DFT results

Cl_{O} (next to 1 Si) in HfSn2SiO8 (#65) (sublattice concentration 1/16) was studied in DFT (PBE), where its calculated largest Eg near the Fermi energy equals 1.349 eV and its calculated E_LUMO − E_HOMO equals 0.000 eV.
A 2D sheet of GeBiScTe4 was studied in WC, where its calculated largest Eg near the Fermi energy equals 0.927 eV and its calculated E_LUMO − E_HOMO equals 0.927 eV.